anion dissociation (SnFCl⁻ → SnCl⁻ + F, gas phase) by ωB97M-V//ωB97X-D3(BJ) (remark: not checked against measurements) => D(0 K) 5.12 eV
rearrangement of adsorbed Ta(NH)F4 to adsorbed Ta(HF)NF3 on the N-terminated (10-11) surface of ε-TaN by rev-vdW-DF2 => length of the breaking N-H bond in the transition state 1.40 Å, d(F–H) at the transition state for the incipient bond 1.11 Å, absolute value of the transition-state imaginary frequency, frozen slab 525 cm⁻¹, net QTAIM charge on the adsorbate in the transition state -0.90 e, ZPE correction to Ea,fwd -0.15 eV
bare tungsten(110), MoOF4 adsorbed, in-plane cell area 1.13 nm² by RPBE//r²SCAN+rVV10 (remark: not checked against measurements; the adsorbed molecule has a nearly broken bond) => molecular E_ads, negative for exothermic adsorption -2.11 eV
*SiBr2I2 → *SiBrI2 + *Br on Mo3Si(110) (Si-terminated) by optB88-vdW//rev-vdW-DF2 (remark: not checked against measurements) => ΔE_rxn (species adsorbed separately) -0.45 eV
a-InZnO (In:Zn = 1:1), O atom (bonded to 2 In and 2 Zn; 3.58 Å from the defect) at an O vacancy (charge +2; the missing O was bonded to 4 In; nearest metals In at 2.3 Å, In at 2.3 Å, In at 2.3 Å, In at 2.5 Å and In at 3.3 Å) by r²SCAN (remark: not checked against measurements; a learned potential made the glass; the structure isn't a minimum in HSE06; includes a lasting rearrangement of the glass; without the cell's charged background, about 0.2 eV higher per unit of positive charge; with the core hole its sign may differ) => initial-state contribution to the O 1s binding energy shift from the average over O atoms in the defect-free film -0.38 eV, defect-induced initial-state shift in the O 1s binding energy of the same atom -0.10 eV
gaseous IrBr(CO), name: bromo(carbonyl)iridium by ωB97X-D3(BJ) => stockholder (Hirshfeld) charge on Ir 0.30 e, stockholder (Hirshfeld) charge on Br -0.29 e, charge on the carbonyl ligand from Hirshfeld population analysis -0.01 e, Hirshfeld spin on Ir 1.97, Hirshfeld spin on Br 0.01, Hirshfeld spin population on the carbonyl ligand 0.02
the reaction CHCC* → CH* + C2* on Mo(110) by optB88-vdW//rev-vdW-DF2 (remark: not checked against measurements) => ΔE_rxn (species adsorbed separately) -0.89 eV
a 4-atom W cluster on bare tetragonal W2N(001), of the β-Mo2N type, lowest form found, unreacted with the surface by RPBE (remark: the same calculation in r2SCAN+rVV10 missed its lab check; rests on an intact structure that is metastable against reacting with the surface; the surface is metastable, as it has a lower form) => energy gain per atom on clustering of isolated adatoms (positive if clustering is favourable) 0.74 eV, dissociation energy for loss of one atom as an isolated adatom 1.23 eV, ΔE per atom relative to bulk metal 1.75 eV, per-atom atomisation energy of the adsorbed cluster into gas-phase atoms, leaving the clean slab 5.90 eV, fragmentation energy into adsorbed clusters of 2 and 2 atoms 2.24 eV
e + OsO2F2 → O + OsOF2+ + 2e (dissociative ionization, gas phase) by r²SCAN-D4//ωB97X-D3(BJ) (remark: not checked against measurements) => thermochemical threshold Eth(0 K) 14.72 eV
Ti5Si3 (pentatitanium trisilicide) (P63/mcm, no. 193), sodium in an interstitial position by r²SCAN => Na magnetic moment 0.0 Bohr magnetons, relaxation volume 17.6 Å3, minimum Na-Ti distance 2.55 Å, minimum Na-Si distance 3.14 Å
a-Si3N4 with 4.3 NH2/nm² and 4.3 NH/nm², reaction [C2H3O2]* + MoOF4 → F* + [C2H3O2]MoOF3 at a full inhibitor layer of acetic acid (bound by AcOH + NH2* → C2H3O2* + NH3; 4.3 per nm²), 1.16 nm² slab cell, gas phase at 10 Pa by transition-state theory on r²SCAN+rVV10 (remark: not checked against measurements; a higher saddle may lie on the way; an unconfirmed saddle; its edge-sharing tetrahedra may be unusually reactive; one patch of a glass that a learned potential made; the slab has a lower form; with estimated vibrations) => log10 of the pre-exponential factor for the reaction from the adsorbed state in s⁻¹ at 400 °C 13.2, base-10 logarithm of the unimolecular rate constant from the adsorbed state in s⁻¹ at 400 °C -1.3
a Ga dangling bond (backed by three N) near the interface of Al2O3 on Al0.25Ga0.75N(0001), 0.9 Å into the Al0.25Ga0.75N from interface 1, the Ga face, (0001), of Al0.25Ga0.75N against Al2O3, total charge 0, reaction: Ga• + HF → Ga-F + H by r²SCAN + harmonic transition-state theory (remark: one path at one site in one model; the released atom ends up bonded, not free; the reactants have a lower arrangement; only H's modes are counted; no tunnelling; not checked against measurements) => forward H/D kinetic isotope effect at 125 °C 4.3, forward H/D kinetic isotope effect at 400 °C 2.4
gas-phase dissociation GaH2(SMe) → GaH(SMe) + H by CCSD(T)//ωB97X-D3(BJ) (remark: not checked against measurements) => BDE(0 K) 3.40 eV
free-standing α-Ga2O3(11-20) thin film (corundum, R-3c, 7 cation layers), Miller indices referred to a 5.0 × 5.0 × 13.4 Å cell, clean surface by r²SCAN+rVV10 (remark: not checked against measurements) => mean nearest-neighbor cation–anion distance in cation layer 1 from the surface (two-face average) 1.930 Å, mean nearest-neighbor cation–anion distance in cation layer 2 from the surface (two-face average) 1.967 Å, mean nearest-neighbor cation–anion distance in cation layer 3 from the surface (two-face average) 1.985 Å, mean nearest-neighbor cation–anion distance in cation layer 4 from the surface (two-face average) 1.983 Å
thermal ALD of NiAl on Al/Ni-terminated NiAl(110) from Ni(PF3)4, then Al(CH3)3, then H2, doses: 10 Pa for 2 s then 100 Pa for 10 s then 100 Pa for 10 s, with 5 s purges by a mean-field microkinetic model on RPBE//rev-vdW-DF2 (worse than guessing on published processes) (remark: this model missed its lab check; no growth of NiAl, with solid C favoured; that may be false, as this functional puts deposition too far uphill) => net number of Al atoms deposited per unit area per cycle at 200 °C 0.00 atoms/nm², net number of Ni atoms deposited per unit area per cycle at 200 °C 0.00 atoms/nm²
polar orthorhombic (Pca21) HfO2 with Gd on 6.25% of the cation sites, Si on 3.12% of the cation sites and compensating vacancies on 1.56% of the O sites, stress-free, one quasi-random Hf29Gd2SiO63 cell, uniform polarization reversal with the polar and spacer layers swapping roles by GGA-PBEsol (remark: not checked against measurements; includes an atom's hop to another site) => ΔE(reversed − initial), same dopant site occupancy 19.8 meV per formula unit, ferroelectric polarization Ps along c, half of the total reversal 2P_s 44.6 μC/cm²
SiH2Cl2 adsorbate on the clean (0001) surface of ruthenium, coverage 0.99 per nm², reacted: split into SiCl2 (on Ru) and 2 × H (on Ru), 2 Si-H bonds opened by vdW-DF2 (remark: the same calculation in r2SCAN+rVV10 missed its lab check) => adsorption energy of the reacted state relative to the gas-phase molecule (negative if exothermic) -1.83 eV
a-InZnO (In:Zn = 1:2), O atom (bonded to 2 In and 2 Zn; 3.50 Å from the defect) at an O vacancy holding two H (charge +2; as one H on metal and a hydroxyl; the missing O was bonded to 2 In and 2 Zn; nearest metals Zn at 2.0 Å, In at 2.1 Å, In at 2.6 Å, Zn at 3.0 Å and Zn at 3.0 Å) by HSE06 on r²SCAN geometries (remark: such values missed their lab check; a learned potential made the glass) => ¹⁷O quadrupole coupling C_Q (eQV_zz/h) 6.53 MHz
splitting of the Si–N linkage of Si(OSiH3)(NH2)2-NHSiH3 (a molecular model of silicon oxynitride) by the OH⁻ anion in aqueous media, microsolvated by 3 extra waters, 1 mol/L etchant, associative route by ωB97M-V/C-PCM//B3LYP-D4 (remark: this method missed its lab check) => reactant-complex free energy at 25 °C, referenced to the free reactants 34.4 kJ/mol, ΔG_TS1 relative to the sum of the isolated reactants (Si–O bond making, T = 25 °C) 54.9 kJ/mol, relative free energy ΔG of the adduct IM1 at 25 °C (separated reactants taken as zero) 16.9 kJ/mol, Gibbs free energy of the second transition state (H transfer) relative to the separated reactants at 25 °C 57.9 kJ/mol, relative Gibbs energy of the adduct INT2 (25 °C, separated reactants as zero) 62.5 kJ/mol, ΔG of the product complex vs. separated reactants (25 °C) -15.0 kJ/mol
dimerized Si(100) (2×1) with a monolayer of H, one on each dimer atom, Hf atom (in Cl3Hf; bonded to 3 Cl, and to Si of the surface) of the adsorbed product of the step Si-H* + HfCl4 → Si-HfCl3* + HCl, at a coverage of 0.85/nm² by r²SCAN+rVV10 (remark: the product may have lower forms) => shortest Hf–Cl bond length 2.30 Å, max. Hf-Cl bond distance 2.31 Å, length of the Hf-Si bond to the substrate 2.65 Å, height along the surface normal, measured from the adsorbate-free slab's topmost heavy atom 2.6 Å
antipolar Pbca HfO2 (100) slab in vacuum (6 cation layers), Miller indices based on a 10.0 × 5.2 × 5.0 Å unit cell, relaxed in-plane lattice constants, areas taken before relaxation, unpassivated by r²SCAN+rVV10 (remark: not checked against measurements) => mean nearest-neighbor cation–anion distance in cation layer 1 from the surface (two-face average) 2.075 Å, mean nearest-neighbor cation–anion distance in cation layer 2 from the surface (two-face average) 2.130 Å, mean nearest-neighbor cation–anion distance in cation layer 3 from the surface (two-face average) 2.136 Å
H substituting for one Si atom at a depth of 4.4 Å in Co/Si-terminated CoSi(100), H sits at the side of the vacancy, whose formation is included by BEEF-vdW on rescaled rev-vdW-DF2 geometries (remark: the same calculation in rev-vdW-DF2 missed its lab check on pure metals; the clean slab may be magnetic) => substitution energy (H taken from gaseous ½ H2, Si returned to solid Si) 2.29 eV
m-zirconium oxide, fluorine in an interstitial position complexed with a fluorine atom occupying an oxygen lattice site, global-minimum configuration found for each charge state by r²SCAN (remark: not checked against measurements) => relaxation volume in charge state 0 0.4 Å3, formation energy sensitivity to equibiaxial tensile strain in the (001) plane for the defect with charge 0, ∂E_form/∂ε 39 meV/%, ∂E_form/∂ε for [100] uniaxial loading with free lateral relaxation, tensile strain positive, charge 0 41 meV/%
surface-bound MoOCl on (001)-oriented, Mo/N-terminated beta-phase Mo2N by detailed balance with unit sticking on optB88-vdW//rev-vdW-DF2 (remark: the same calculation in rev-vdW-DF2 missed its lab check on binding energies) => log₁₀ of the desorption rate coefficient in s⁻¹ at 200 °C -42.6, log₁₀ of the desorption rate coefficient in s⁻¹ at 300 °C -31.9, log₁₀ of the desorption rate coefficient in s⁻¹ at 400 °C -24.4
neodymium-doped HfO2 in the polar Pca2_1 phase, Nd on 6.25% of cation sites with compensating V_O on 1.56% of O sites, zero external stress, single Hf30Nd2O63 SQS cell, lowest-lying free (unconstrained) switching path found, 32-f.u. cell by r²SCAN+rVV10 (remark: not checked against measurements) => transition-state energy for polarization switching, relative to the initial polar state 46.5 meV per formula unit
a-InZnO (In:Zn = 5:1), In atom (neighbours O at 2.12, 2.13, 2.16, 2.18 and 2.34 Å; H at 1.98 Å; nearest metal In at 3.16 Å; 1.98 Å from the defect) at interstitial H (charge -1; as H on metal; nearest metals In at 2.0 Å, In at 2.0 Å, In at 2.7 Å, In at 3.1 Å and In at 3.2 Å) by LAK on r²SCAN geometries (remark: such values missed their lab check, which had only other elements; a learned potential made the glass; usually not the lowest form at this charge; includes a lasting rearrangement of the glass; the sign means little, as η is near 1) => ¹¹⁵In C_Q -145 MHz, quadrupolar asymmetry 0.99
the intermediate in the aqueous cleavage of the In-O bond of In(OH)2(H2O)-OIn(OH)2(H2O) (a cluster model of In2O3) by two HF, 3 further explicit waters, etchant at 1 mol/L, its parts already together, a path on which the metal first binds the new group; at this point: with the bond whole and a new group other than water on the metal by B3LYP-D4/C-PCM => In–O distance to the leaving group 2.211 Å, length of the new In-F bond 2.065 Å, angle θ between the newly formed bond and the bond to the leaving group (LG) 171 degrees
amorphous oxide with a metal composition of In:Ga:Zn = 4:2:3, O atom (bonded to 1 In, 1 Ga and 1 Zn; 3.35 Å from the defect) at interstitial H (charge -1; as H on metal; nearest metals Zn at 1.6 Å, Zn at 2.0 Å, Ga at 2.5 Å, In at 3.2 Å and In at 3.2 Å) by r²SCAN (remark: such values missed their lab check; a learned potential made the glass; usually not the lowest form at this charge) => ¹⁷O quadrupole coupling C_Q (eQV_zz/h) 5.81 MHz, quadrupolar asymmetry 0.43
BeTe (beryllium telluride) (F-43m, no. 216), glide on (111) with slip vector 1/2[1-10], glide-type plane, not shuffle by r²SCAN => length of the slip vector, b 4.001 Å
Ge(100)-(2×1), with one SH and one H on each dimer, and every SH on the same side of the row, etch step (*Ge)2(*GeH)Ge(SH) + HF(g) + HF(g) → (*Ge)2(*GeH)GeF + HF(g) + H2S(g) (HF replacing SH, with a second HF as the proton's relay), at a site where one Ge atom starts bonded to S at 2.26, Ge at 2.45, Ge at 2.46, Ge at 2.50 Å, 1.28 nm² cell by RPBE//r²SCAN+rVV10 (remark: r2SCAN+rVV10 missed its lab check on barriers) => reaction barrier with respect to the adsorbed reactant 0.89 eV, ETS relative to the separated reactants 0.51 eV, Ea,rev (from the adsorbed products) 0.41 eV, overall activation energy with desorption included, taken as the largest climb from any state to a later one 0.89 eV
amorphous oxide with a metal composition of In:Ga:Zn = 1:3:6, O atom (bonded to 2 Ga and 2 Zn at 1.87 to 2.13 Å), no defects, quench #1 by HSE06 on r²SCAN geometries (remark: such values missed their lab check; a learned potential made the glass) => ¹⁷O quadrupole coupling C_Q (eQV_zz/h) 4.32 MHz
Na/Al co-substituted wurtzite ZnO with cation-site fractions of 4.17% Na and 4.17% Al, fully relaxed, single Zn44Na2Al2O48 SQS by r²SCAN+rVV10 (remark: not checked against measurements) => kt² 8.7 %